Computed values

Formula & Symmetry & System & Functional & Remark & Result \\
\hline
interstitial H in amorphous InGaZnO4 (cooling rate of 3 × 10¹² K/s) & - & - & HISS + transition-state theory with r2SCAN prefactors & a learned potential made the glass; the activation energy is too high, to judge by measurements & sample-to-sample standard deviation of the diffusion activation energy, charge +1, 100–400 °C 0.16 eV \\
alpha-Al2O3 & R-3c & F on O's site next to Zn on Al's site, charge +1, spin 1/2, about C1 symmetry, nucleus: Al with 6 O at 1.85 to 1.95 Å, 1.95 Å from the atom with the most spin & PBEsol on HSE06 geometries & - & quadrupole coupling constant C_Q(²⁷Al) 3.38 MHz; net unpaired spin inside the atomic Voronoi polyhedron -0.003 electrons \\
gas-phase ligand-exchange reaction RhCl3 + SiH2I2 → RhCl2I + SiH2ClI & - & - & transition-state theory with Eckart tunneling on PW6B95-D3(BJ)//ωB97X-D3(BJ) & not checked against measurements; a ground state's spin is unsure; needs a change of spin, so may be far slower; overstated, as the saddle lies below the reactants & base-10 logarithm of the bimolecular rate constant in cm³ molecule⁻¹ s⁻¹ for the singlet path at 100 °C in the high-pressure limit -9.7; base-10 logarithm of the bimolecular rate constant in cm³ molecule⁻¹ s⁻¹ for the singlet path at 200 °C in the high-pressure limit -9.7; base-10 logarithm of the bimolecular rate constant in cm³ molecule⁻¹ s⁻¹ for the singlet path at 300 °C in the high-pressure limit -10.0; base-10 logarithm of the bimolecular rate constant in cm³ molecule⁻¹ s⁻¹ for the singlet path at 400 °C in the high-pressure limit -10.7 \\
hydroxylated (101) face of α-cristobalite SiO2 with 4.9 OH nm⁻² present as single silanols & - & band of the O-H stretch of hydrogen-bonded OH bonded to Si (one mode per cell) at the reacting site before the step Hf-O-H* + Hf(NMe2)4 → Hf-O-Hf(NMe2)3* + HNMe2 (earlier: HfCl4 binds at O-H and loses Cl as HCl, then H2O replaces the grafted group's Cl with OH, releasing HCl (three times)), cell area 1.6 nm² & PBEsol & not checked against measurements; rough, from few k-points & infrared intensity per cell, sum of the two in-plane polarizations 1700 km/mol \\
Si0.5Ge0.5(100)-(2×1), with one H on each dimer atom & - & band of the rock of CH3 bonded to N (the 3rd highest in wavenumber of 3 such; 6 modes per cell) at the reacting site after the step Si-H* + Hf(NMe2)4 → Si-Hf(NMe2)3* + HNMe2, 1.2 nm² cell & PBEsol & not checked against measurements; one random arrangement of the alloy; the product may have lower forms & per-cell infrared absorption intensity for light polarized normal to the surface 0.6 km/mol \\
(110) surface of GaP, otherwise clean & - & reaction CH3* + H* → CH4(g) (recombinative desorption) at two top atoms that face each other across a trough (Ga-CH3 and P-H), 1.25 nm² supercell & rev-vdW-DF2//r2SCAN+rVV10 & not checked against measurements & reaction energy to the separated products -0.31 eV; ΔE_rxn to the adsorbed products, prior to product desorption -0.47 eV; desorption energy of the gas-phase product 0.16 eV \\
NO adsorbed on a silicon-terminated CoSi2(111) slab precovered with 5.4 nitrogen atoms per nm² & - & surface cell area 1.12 nm² & rev-vdW-DF2 & the surface itself rearranges; the layer rearranges into a higher form than its reference, and a lower one may exist; the layer has a lower arrangement that the search missed; may include a further rebuilding of the surface; the layer is metastable & net Bader charge of the adsorbate -2.14 e; adsorption-induced work function change 0.01 eV; highest-frequency harmonic mode of the adsorbate 796 cm^-1 \\
niobium phosphide (NbP) & I41md, tetragonal & freestanding 1.09 nm thick membrane with (112) surface orientation, made, 10 atomic layers thick, inequivalent surfaces, Nb-terminated top covered by an ordered hydrogen overlayer at 3.4 atoms nm⁻² & RPBE on rescaled r2SCAN geometries & this method missed its lab check on elements' work functions & electron work function W, mean of the top and bottom sides 4.07 eV \\
hydroxylated monoclinic HfO2(-111), with 2.3 terminal OH and 2.3 bridging OH per nm² & - & reaction O-GaMe2* + H2O → O-GaMe(OH)* + CH4 (co-reactant's ligand exchange; following O-H* + GaMe3 → O-GaMe2* + CH4; the grafted Ga is bonded to one O and one OH of the surface), 1.31 nm² cell & HSE06-D3(BJ)//r2SCAN+rVV10 & - & computed HOMO–LUMO gap of the thin slab before reaction (including surface states) 5.44 eV; highest occupied level of the slab relative to the vacuum level before the reaction -7.17 eV; energy of the slab's lowest unoccupied state relative to the vacuum level before reaction -1.73 eV; computed energy gap of the thin slab including surface states at the reaction's saddle point 5.81 eV; computed HOMO–LUMO gap of the thin slab after reaction (including surface states, any gaseous by-product removed) 5.88 eV; vacuum-aligned highest occupied eigenvalue of the slab in the final state without any gas-phase product -7.30 eV \\
added argon atom in amorphous TiN & - & in one cell, at the most stable site, with nearby atoms Ti 2.44, Ti 2.61, Ti 2.64, N 2.69 Å away & r²SCAN & a most stable site has a host atom moved to another place, and a lower one may have been missed; a learned potential made the glass & lowest of the three Ar vibrational frequencies with host atoms fixed 140 cm^-1; second-highest of the three vibrational frequencies of Ar in the frozen host 215 cm^-1; wavenumber of the highest of three localised argon modes in a rigid host 291 cm^-1 \\
amorphous indium gallium zinc oxide with an atomic ratio of In:Ga:Zn = 2:3:1 & - & O atom (bonded to 2 In, 1 Ga and 1 Zn; 3.49 Å from the defect) at an O vacancy holding one H (charge +1; as H on metal; the missing O was bonded to 2 Ga and 1 Zn; nearest metals Ga at 1.7 Å, Ga at 1.7 Å, Zn at 2.6 Å, Ga at 3.5 Å and Zn at 3.5 Å) & HSE06 on r2SCAN geometries & such values missed their lab check; a learned potential made the glass; includes a lasting rearrangement of the glass & electric quadrupole coupling constant C_Q of the O-17 nucleus -0.84 MHz \\
ZnF2 (110) & - & ligand transfer F* + HCOOH → HCOO* + HF, which hands HCOO to a top Zn atom (originally bonded to 5 F), 1.65 nm² surface cell & rev-vdW-DF2//r2SCAN+rVV10 & r2SCAN+rVV10 missed its lab check on barriers & activation energy from the adsorbed state 0.86 eV; transition-state energy relative to the separated reactants -0.36 eV; E_a,rev (from the adsorbed products) 0.32 eV \\
the reaction MoO2(acac)2* → MoO(acac)2* + O* on Mo(110) precovered with 4.6 O per nm² & - & 1.75 nm² cell, acac: acetylacetonate & harmonic transition-state theory on rev-vdW-DF2 & this method missed its lab check on clean surfaces' barriers; the barrier may be too high, as the path starts above the reactants' lowest state; the saddle has no imaginary mode on a rigid slab; may be too fast, as any rise to the separated fragments isn't counted & log10(k_f/s⁻¹) at 200 °C 7.0; log10(k_f/s⁻¹) at 300 °C 8.1; log10(k_f/s⁻¹) at 400 °C 8.9; log10 of the reactive sticking coefficient at 300 °C, neglecting site blocking by the layer 0.0 \\
amorphous In-Zn oxide (In:Zn = 1:1) & - & O atom (bonded to 4 In; 3.75 Å from the defect) at interstitial H (charge +1; as a hydroxyl; nearest metals In at 2.6 Å, Zn at 2.6 Å, In at 2.6 Å, In at 2.7 Å and In at 3.2 Å) & r²SCAN & such values missed their lab check; a learned potential made the glass & electric quadrupole coupling constant C_Q of the O-17 nucleus 2.51 MHz; asymmetry parameter of the nuclear quadrupole interaction 0.48 \\
2H-WS2 (P63/mmc) with Tc on 4.17% of the W sites (7.7×10²⁰ cm⁻³) & - & bulk layered crystal, periodic array of neutral dopants, at the undoped r2SCAN+rVV10 lattice, site symmetry mm2, no spin-orbit coupling & r2SCAN on r2SCAN+rVV10 geometries & not checked against measurements; another form is close in energy, and other methods may prefer it; the conduction band edge is ill-defined & shift on doping of the fourth-lowest level into which the conduction band edge splits (minority spin) 0.106 eV; spectral weight of the fourth-lowest level into which the conduction band edge splits (minority spin) 16 % \\
zircon (ZrSiO4) & - & pair made of hydrogen at an interstitial site and a substitutional lanthanum impurity at the zirconium site, charge -1, spin 1/2, about C1 symmetry, nucleus: Zr with 8 O at 2.15 to 2.36 Å, with the most spin & HSE06 & hardly checked against measurements for such a metal; this charge is never the stable one; much of the isotropic part may be the PAW potential's error; the isotropic part is numerically unsure by about 3 MHz; the orbital term is left out, and may be large; the isotropic part lacks core polarization & ⁹¹Zr isotropic hyperfine coupling constant 161 MHz \\
gas-phase formation of Ga(OH)3 and C2H6 from Ga(C2H5)(OH)2 and H2O by protonolysis & - & - & transition-state theory with Eckart tunneling on PBE0-D3(BJ)//ωB97X-D3(BJ) & the same calculation in ωB97M-V missed its lab check on rates & log10 rate constant (cm3 molecule-1 s-1, 100 °C, high-P limit) -21.9; log10 rate constant (cm3 molecule-1 s-1, 200 °C, high-P limit) -20.2; log10 rate constant (cm3 molecule-1 s-1, 300 °C, high-P limit) -19.0; log10 rate constant (cm3 molecule-1 s-1, 400 °C, high-P limit) -18.1 \\
hexagonal La2O3 & P-3m1 & Fe on La's site, net spin 6 μB at charge +1 and 5 μB at charge 0 & r²SCAN & the spin is unsure; the host also self-traps holes; such energies were too low in their lab check & E_abs for hole photoemission to the valence band from q = +1 (vertical) 0.93 eV \\
the (21-31) twin boundary in hcp Ti & - & - & LDA + Landauer transport & the same calculation in r2SCAN missed its lab check; may depend on the cell's size; its magnetic state is unsure & AR_↑ 5.35 fΩ m²; RA_↓ 5.35 fΩ m² \\
zincite (zinc(II) oxide) & - & pair made of a substitutional nitrogen impurity at the oxygen site and a substitutional silver impurity at the zinc site, charge +3, spin 1/2, about Cs symmetry, nucleus: Zn with 4 O at 1.91 to 2.00 Å, 4.39 Å from the atom with the most spin, mean of 2 alike & HSE06 & - & ⁶⁷Zn quadrupolar coupling constant C_Q -14.5 MHz; nuclear quadrupole coupling asymmetry η 0.37; net unpaired spin inside the atomic Voronoi polyhedron -0.001 electrons; N_s↑ − N_s↓ in the atom's PAW sphere 0.001 electrons; integrated p spin density inside the atomic PAW sphere 0.001 electrons; atomic d spin population ρ_d (PAW sphere) -0.001 electrons \\
Si-terminated Mo5Si3(110) slab with adsorbed cyclo[CH(Si)CHCHCHCH] & - & - & rev-vdW-DF2 & this method missed its lab check; some starts fell apart, so it may be short-lived & E_f [SiH4(g)/CH4(g)/H2(g) reference] 4.70 eV \\
bare Cu(111) slab & - & As atom (bonded to 3 N, and to Cu of the surface) of intact adsorbed As(NMe2)3, adsorbed at a surface density of 1.14 × 10¹⁴ per cm² & r2SCAN+rVV10 & - & length of the shortest arsenic–nitrogen bond 1.83 angstrom; max. As-N bond distance 1.97 angstrom; d(As–Cu_surf) 2.34 angstrom; Δz above the uppermost heavy atom of the adsorbate-free surface 2.4 angstrom \\
tantalum hemicarbide (Ta2C) & P-3m1, trigonal & cadmium impurity atoms dissolved, rich limits from the elemental reference phases or the onset of spontaneous vacancy formation, neglecting secondary compound phases & RPBE on r2SCAN geometries & not checked against measurements & activation energy for interstitial diffusion at equilibrium under Ta-rich conditions, referenced to the most stable site 8.03 eV; activation energy for interstitial diffusion at equilibrium under C-rich conditions, referenced to the most stable site 9.02 eV \\
the reaction SiI3OCH3* → CH3O* + SiI3* on Si-terminated HfSi(210) (axes b < c < a) & - & - & harmonic transition-state theory on optB88-vdW//rev-vdW-DF2 & the same calculation in rev-vdW-DF2 missed its lab check on barriers; the path may rise further; it probably has a faster way to split; only an estimate, as no saddle converged & log10 of the reactive sticking probability at 300 °C 0.0 \\
amorphous In-Ga oxide (In:Ga = 2:1) & - & In atom (bonded to 5 O; 2.72 Å from the defect) at an O vacancy (charge 0; the missing O was bonded to 4 In; nearest metals In at 1.8 Å, In at 2.1 Å, In at 2.3 Å, In at 2.7 Å and Ga at 3.7 Å) & HSE06 on r2SCAN geometries & such values missed their lab check, which had only other elements; a learned potential made the glass & ¹¹⁵In quadrupole coupling C_Q (eQV_zz/h) -409 MHz \\
amorphous Ga-Zn mixed oxide with a molar Ga-to-Zn ratio of 1:5 & - & H atom (neighbours Zn at 1.74 Å (which has 3 O), Zn at 1.80 Å (3 O), Ga at 2.15 Å (3 O); nearest O at 2.55 and 2.60 Å) at an O vacancy holding one H (charge 0; as H on metal; the missing O was bonded to 1 Ga and 2 Zn; nearest metals Ga at 1.6 Å, Zn at 1.9 Å, Zn at 1.9 Å, Zn at 2.9 Å and Ga at 3.2 Å) & LAK on r2SCAN geometries & not checked against measurements; a learned potential made the glass; it may ionize in a larger cell; this form is never the stable one in HSE06 & isotropic hyperfine constant A_iso of ¹H 205 MHz; ¹H hyperfine interaction along the principal axis of weakest coupling 200 MHz; principal hyperfine parameter A_ii of ¹H (second largest in magnitude) 201 MHz; principal hyperfine parameter A_ii of ¹H (largest in magnitude) 214 MHz \\
the gas-phase dissociative ionization e⁻ + YCl2(NEt2) → YCl(NEt2)⁺ (rearranged) + Cl + 2 e⁻ & - & - & CCSD(T)//ωB97X-D3(BJ) & not checked against measurements & 0 K thermochemical threshold energy 10.91 eV \\
reaction SiH3CH3* → CH3* + SiH3* on Si-terminated NbSi2(10-12) whose surface already holds 7.8 CH3O per nm² & - & surface cell area 1.53 nm² & harmonic transition-state theory on r2SCAN+rVV10//rev-vdW-DF2 & the same calculation in rev-vdW-DF2 missed its lab check on clean surfaces' barriers; the surface itself rearranges; the layer rearranges into a higher form than its reference, and a lower one may exist; only an estimate, as no saddle converged & base-10 logarithm of the per-site reverse rate constant in s⁻¹ at 300 °C and unit coverages -1.4; log10 of the reactive sticking coefficient at 300 °C, neglecting site blocking by the layer -23.9 \\
solid C7H20BNOSi (SMILES [BH3-][N+]1([Si](C)(C)C)CCOCC1) & - & molecular crystal, space group P21/c, Z = 4 in the primitive cell & rev-vdW-DF2 & this method missed its lab check on differences between like compounds; melting and decomposition are ignored; this functional's sublimation energies depend on the pseudopotentials & log10(p_vap/Pa) at 25 °C -2.0; log10(p_vap/Pa) at 75 °C 0.6; log10(p_vap/Pa) at 125 °C 2.5; log10(p_vap/Pa) at 175 °C 4.0; sublimation temperature at 1 Torr vapor pressure 387 K \\
GaN & P63mc & cleavage through a sheet of Y on Ga sites in the (10-10) plane, wurtzite structure, 1.51 Y per nm² or 1 per 4 primitive cells of the plane, neutral cell, cut between atomic planes 1.84 Å apart, with Ga and N outermost on both sides & r²SCAN & not checked against measurements & rigid ΔW_sep per Y atom (doped minus pure crystal) -0.96 eV; ideal cleavage strength (rigid separation) 34.9 GPa; relative change in maximum cleavage stress compared with the pristine crystal -6.7 % \\
amorphous-phase Ga2O3 & - & O atom (bonded to 3 Ga; 2.72 Å from the defect) at interstitial H (charge +1; as a hydroxyl; nearest metals Ga at 2.4 Å, Ga at 2.5 Å, Ga at 2.8 Å, Ga at 3.0 Å and Ga at 3.1 Å) & HSE06 on r2SCAN geometries & such values missed their lab check; a learned potential made the glass; includes a lasting rearrangement of the glass & electric quadrupole coupling constant C_Q of the O-17 nucleus 5.37 MHz \\
WO2* → WO* + O* on Si-terminated tetragonal WSi2(112) with 16.9 preadsorbed Si atoms/nm² & - & surface cell area 1.24 nm² & rev-vdW-DF2 & this method missed its lab check on clean surfaces' barriers; the layer has a lower arrangement that the search missed; the surface itself rearranges & transition-state energy relative to the gas-phase reactant -4.94 eV; E_TS(covered) − E_TS(clean), both relative to the gas phase -0.44 eV \\